low-density amorphous InGaZnO4 (4.75 g/cm³), Ga atom (bonded to 4 O; 3.33 Å from the defect) at interstitial H (charge -1; as a hydroxyl; nearest metals Ga at 2.4 Å, Zn at 2.7 Å, In at 2.7 Å, In at 2.9 Å and Ga at 2.9 Å) / DFT (r2SCAN) (remark: not checked against measurements; a learned potential made the glass; it may ionize in a larger cell; metals trap two of the electrons, and in HSE06 such forms are almost never as stable as charge +1; without the cell's charged background, about 0.2 eV higher per unit of positive charge; with the core hole its sign may differ) / Ga 1s binding energy shift in the initial-state approximation, relative to the Ga mean in the pristine film -0.07 eV / initial-state Ga 1s core-level binding energy shift relative to the same atom in the defect-free structure -0.04 eV
amorphous In-Ga-Zn-O (In:Ga:Zn = 4:2:3), Ga atom (bonded to 5 O; 3.72 Å from the defect) at an O vacancy (charge 0; the missing O was bonded to 3 In; nearest metals In at 1.6 Å, In at 2.0 Å, In at 2.2 Å, Ga at 3.0 Å and Zn at 3.2 Å) / DFT (r2SCAN) (remark: not checked against measurements; a learned potential made the glass; with the core hole its sign may differ) / Ga 1s binding energy shift in the initial-state approximation, relative to the Ga mean in the pristine film -0.03 eV / initial-state Ga 1s core-level binding energy shift relative to the same atom in the defect-free structure -0.05 eV
amorphous In-Ga-Zn-O (In:Ga:Zn = 1:1:2), Ga atom (bonded to 5 O; to 4 O without the defect; 2.71 Å from the defect) at interstitial H (charge -1; as a hydroxyl; nearest metals Zn at 2.5 Å, Zn at 2.5 Å, Zn at 2.6 Å, Ga at 2.7 Å and In at 2.8 Å) / DFT (r2SCAN) (remark: not checked against measurements; a learned potential made the glass; metals trap two of the electrons, and in HSE06 such forms are almost never as stable as charge +1; includes a lasting rearrangement of the glass; without the cell's charged background, about 0.2 eV higher per unit of positive charge; with the core hole its sign may differ) / Ga 1s binding energy shift in the initial-state approximation, relative to the Ga mean in the pristine film -0.12 eV / initial-state Ga 1s core-level binding energy shift relative to the same atom in the defect-free structure -0.09 eV
amorphous Ga2O3, Ga atom (bonded to 5 O; 3.16 Å from the defect) at an O vacancy holding one H (charge -1; as H on metal; the missing O was bonded to 3 Ga; nearest metals Ga at 1.6 Å, Ga at 1.6 Å, Ga at 2.1 Å, Ga at 3.3 Å and Ga at 3.4 Å) / DFT (r2SCAN) (remark: not checked against measurements; a learned potential made the glass; metals trap two of the electrons, and in HSE06 such forms are almost never as stable as charge +1; without the cell's charged background, about 0.2 eV higher per unit of positive charge; with the core hole its sign may differ) / Ga 1s binding energy shift in the initial-state approximation, relative to the Ga mean in the pristine film 0.15 eV / initial-state Ga 1s core-level binding energy shift relative to the same atom in the defect-free structure 0.04 eV